First-principles data

| crystal | space group | method | volume per atom [Å³ per atom] |
|---|---|---|---|
| Na2CN2 | C2/m | HSE06 | 13.1 |
| Sc4SnGeN | Cmcm | PBEsol | 18.9 |
| PbGe3STe2Se | Cm | PET-OMat-S (machine-learned potential) | 27.4 |
| SrMgPdAg | R3m | PBEsol | 23.8 |